Crystal & Symmetry & Theory & Result \\
\hline
ZnMoN$_2$ & R3m & r2SCAN & average volume per atom 10.3 Å³/atom \\
NiPd$_2$F$_6$ & P4$_2$/mnm & r²SCAN+U & maximum altermagnetic spin splitting 0.22 eV; average AM spin splitting 0.037 eV; E(lowest non-altermagnetic order) − E(lowest altermagnetic order) 10.5 meV per magnetic atom \\
KBS$_2$O$_8$ & C2 & HSE06 & net magnetic moment μ 0.00 μB/atom \\
V$_5$O$_6$ & P-1 & r²SCAN+U & compression modulus 170 GPa \\